Calculated properties

compound; symmetry; case; method; total spin moment per cell [μB]; maximum local spin moment [μB]
InTeI; C2/m; Se_I center, 1 out of 12; r²SCAN+D3(BJ); 1; 0.570
Cs2ZrO3; Cmcm; neutral V_Zr center, 36 atoms/cell; DFT-LDA; 4; 1.119